DFT results

Within r2SCAN+rVV10, monoclinic (P21/c) Hf0.5Zr0.5O2 with Cr on 18.8% of the cation sites and compensating vacancies on 4.69% of the O sites (stress-free, one quasi-random Hf13Zr13Cr6O61 cell) is found to have a mean bond length at Hf sites of 2.115 Å.